DFT results

Formula	Symmetry	Case	Theory	Remark	Surface energy γ [J/m2]
(100) tetragonal ScPd7Ga2 surface	#139	6.0 Å thick film	r²SCAN	-	1.62
(101) tetragonal ScZrTe surface	#129	10.9 Å thick film	PET-OMat-S (machine-learned potential)	-	1.20
NbAu	P4/mmm	(110) surface, 6.0 Å film	PBEsol	-	2.09
(11-20) rhombohedral SrNiSi2 surface	#160	9.7 Å thick film	HSE03	doubtful: it includes the strain energy of another functional's geometry	0.88
Al3PAs2	Cmc21	(100) surface, 11.9 Å film	HSE12	doubtful: it includes the strain energy of another functional's geometry	0.79
(10-10) hexagonal LuIrAl surface	#189	6.0 Å thick film	r²SCAN	-	1.70
(100) orthorhombic LaY4P5 surface	#71	8.0 Å thick film	HSE06	doubtful: it includes the strain energy of another functional's geometry	1.44
(11-20) hexagonal Ta4SnC2As surface	#187	6.5 Å thick film	PBEsol	-	2.44
monoclinic hafnium oxide (HfO2)	#12	(100) face, 5.2 Å thick film	LDA	doubtful: it includes the strain energy of another functional's geometry	1.27
(001) tetragonal NiZnAs surface	#129	5.5 Å thick film	SevenNet-l3i5 (machine-learned potential)	-	0.46
(100) tetragonal Ti2Co2Al surface	#127	6.8 Å thick film	r²SCAN	-	2.41
monoclinic niobium dioxide (NbO2)	#14	(001) face, 5.1 Å thick film	PBEsol	-	0.95